Simulation summary

Task: estimate the r2SCAN+rVV10 result for the Ga(010)–KTaO3(110) (cubic perovskite structure) interface.
Answer: interfacial spacing d 1.43 Å

Task: estimate the r2SCAN+rVV10 with HSE06 band edges result for a film of trigonal NiTe2(0001) on tetragonal Zn3P2(101) (remark: this method failed a lab check: a barrier's change between two metals on one substrate).
Answer: n-type barrier height 1.00 eV and p-type barrier height 0.17 eV

Task: estimate the r2SCAN+rVV10 with HSE06 band edges result for a film of α-V3S(100) on cubic GaN(110) (remark: this method failed a lab check: a barrier's change between two metals on one substrate).
Answer: n-type barrier height 0.40 eV and p-type barrier height 2.60 eV

Task: estimate the r2SCAN+rVV10 with HSE06 band edges result for a film of monoclinic AlNbO4(001) on tetragonal Nd2O2Te(101) (remark: 4f levels left out).
Answer: VBO (AlNbO4 relative to Nd2O2Te) -4.37 eV and CBO (AlNbO4 relative to Nd2O2Te) -1.43 eV

Q: What does DFT (r2SCAN) give for the ZrO2/largely disordered RuY interface, interfacial oxygen 4.5 nm⁻² (remark: a learned potential made the glass; this method failed its lab check)?
A: The effective workfunction Φ_eff is 3.471 eV.

Q: What does DFT (r2SCAN) give for Zr2Si deposited on Si(100), with Sn segregation?
A: The interfacial energy σ is 0.67 J/m^2.

Task: estimate the r2SCAN with HSE06 band edges result for V3Sn deposited on Si(100) (remark: this method failed its lab check).
Answer: n-type barrier height 0.45 eV and p-type barrier height 0.67 eV

Q: What does a dielectric-dependent hybrid with spin–orbit coupling give for BaSnO3/Y0.5Bi0.5Sc0.25Lu0.75O3 on BaSnO3(001)?
A: The VBO (BaSnO3 relative to Y0.5Bi0.5Sc0.25Lu0.75O3) is -1.470 eV, the computed energy gap of BaSnO3 is 3.031 eV and the computed energy gap of Y0.5Bi0.5Sc0.25Lu0.75O3 is 4.140 eV.